| formula | symmetry | case | theory | remark | result |
|---|---|---|---|---|---|
| TlGeF3 | P1 | - | r2SCAN+rVV10 | - | magnetic moment per atom 0.00 μ_B/atom |
| Tl2Ca2N | P-3m1 | - | r²SCAN | - | intraband plasma energy at the r2SCAN level 3.48 eV; ρ(300 K) for 8 nm × 8 nm wire from r2SCAN 65.6 μΩ cm; phonon-limited electrical resistivity at 77 K from the Ziman formula 18.28 μΩ cm; r2SCAN Drude scattering time τ at 300 K 5.2 fs; phonon-limited (1/ρ)(dρ/dT) at T = 300 K from r2SCAN 0.339 % per K; resistivity anisotropy ρ_max/ρ_min (r2SCAN) 202.44 |
| CrCuO4 | P-1 | - | r2SCAN+U | - | r2SCAN+U BTE phonon MFP at 50% thermal conductivity accumulation at 300 K 19.2 nm; four-phonon contribution to the total scattering rate of heat-carrying phonons at 300 K (BTE, r2SCAN+U) 14.4 % |
| VTl3Se4 | I-43m | (110) facet | r2SCAN+rVV10 | may be polar | surface energy γ 0.57 J/m^2 |
| Sc2CuAl3 | R-3m | - | r²SCAN | - | average volume per atom 17.0 Å³ per atom |
| ordered AgTe0.5S1.5 | Cc | temperature: 600, bands: hse06, doping: 19 | Boltzmann transport at a constant relaxation time (r2SCAN's bands fitted to HSE06's, with spin-orbit coupling) | - | Seebeck coefficient at 600 K and an electron concentration of 10¹⁹ cm⁻³ in the constant relaxation time approximation -445 uV/K; electron conductivity effective mass at 600 K and a carrier concentration of 10¹⁹ cm⁻³ 0.86 m₀; N_v*K* for 10¹⁹ electrons/cm³ at T = 600 K 2.5; maximum n-type power factor at 600 K (τ = 10 fs) 25.3 μW/(cm K²); (S²σ)_max for electron doping along the highest-PF axis (CRTA, τ = 10 fs, T = 600 K) 33.7 μW/(cm K²); n-type power factor anisotropy at 600 K (best-axis peak over worst-axis value at the same doping) 2.2 |
| Ba2GaGeN | P21/m | - | r2SCAN+rVV10 | - | highest principal lattice thermal conductivity (LTC) at 300 K from an r2SCAN phonon BTE calculation 3.86 W/m·K |
| murdochite-type MnNi6O8 | - | temperature: 300 | Boltzmann equation in r2SCAN+U | - | mean fractional phonon linewidth ⟨Γ/ω⟩ at T = 300 K from r²SCAN+U 1.6 %; coherence fraction κ_C/κ_L at 300 K (r2SCAN+U, BTE) 2.93 % |
| TiCuAgTe3 | C2/m | - | r²SCAN | - | density ρ 6.61 g/cm3; decomposition energy (negative if stable) 36 meV per atom; energy of cohesion 3.48 eV atom⁻¹ |
| Rh6CaB4 | P6/mmm | - | r²SCAN | - | B_0 198 GPa |
| AlFe2 | P-3m1 | - | r²SCAN | - | magnetic moment per atom 1.60 μ_B/atom |
| CdMg2TeS2 | Cmc21 | - | r2SCAN+rVV10 | - | density ρ 3.72 g/cm3; decomposition energy (negative if stable) 110 meV per atom; energy of cohesion 3.46 eV atom⁻¹ |
| Ga2Zn3Na | P6/mmm | - | r2SCAN, with independent particles | - | 365 nm k value of the film 3.64; optical constant n of the film at a wavelength of 365 nm 1.43 |
| Sn2AgTe3 | Immm | - | r2SCAN+rVV10 | - | G-modulus 22 GPa; Young's modulus of elasticity 58 GPa |
| HgCdO2 | C2/m | - | r2SCAN+rVV10 | - | density ρ 9.53 g/cm3; decomposition energy (negative if stable) -13 meV per atom; energy of cohesion 2.84 eV atom⁻¹ |
| MgCu2La2O6 | I4/mmm | - | Meep, on r2SCAN+U with the gap of HSE06 | - | extinction ratio of the wire grid at 193 nm 10.6 dB; wire grid polarizer transmission (193 nm) 49 % |
| Ru4TaHf3 | P4/mmm | (111) facet | r²SCAN | - | surface energy γ 2.48 J/m^2 |
| BiSc2Se | R-3m | - | Meep, on r2SCAN+rVV10 | - | extinction ratio of the wire grid at 193 nm 19.8 dB; wire grid polarizer transmission (193 nm) 27 % |
| CrNaGe2O6 | C2/c | temperature: 300, mass of: Na, mass: 7.0 | Boltzmann equation in r2SCAN+U, with Na's mass set to 7 | without scattering by spins | r2SCAN+U Boltzmann-transport lattice thermal conductivity κ_lat at 300 K, averaged over x, y and z, with the mass of one element artificially changed 6.28 W/m·K; largest principal value of the r2SCAN+U BTE lattice thermal conductivity tensor at 300 K after mass substitution on one element 7.90 W/m·K; minimum over directions of the lattice thermal conductivity κ_l at 300 K from r2SCAN+U Boltzmann transport with mass substitution on one element 5.41 W/m·K; lattice thermal conductivity anisotropy ratio κ_max/κ_min at 300 K (BTE, r2SCAN+U, one element's mass changed) 1.46; average isotopically pure lattice thermal conductivity at 300 K (BTE, r2SCAN+U, atomic mass of one element modified) 6.33 W/m·K; r²SCAN+U phonon BTE thermal conductivity in the a direction at 300 K with a modified mass for one atomic species 5.59 W/m·K |
| OsSbSe | P21/c | - | r2SCAN+rVV10 | - | G-modulus 100 GPa; Young's modulus of elasticity 246 GPa |
| BaMgSi | P4/nmm | gap: HSE06 | Meep, on r2SCAN | - | reticle-induced offset in best focus between two pitches 16.9 nm; dense L/S contrast of the mask 93.7 % |
| Sb2TeBr | R-3m | - | r2SCAN+rVV10 | - | E_form -0.27 eV atom⁻¹ |
| In6TeO12 | R-3 | - | r2SCAN's bands fitted to HSE06's (with spin-orbit coupling) | - | energy gap E_g of the band structure used, at the HSE06+SOC level 2.87 eV |
| ordered Cd0.8Zn0.2O | I-4 | (210) facet | r²SCAN | - | IP 5.78 eV |